Task: estimate the DFT (PBE) result for orthorhombic AgPt in #59 (superlattice with a 2 + 2 repeat).
Answer: average distance between Pt and its 12 nearest neighbours 2.851 angstrom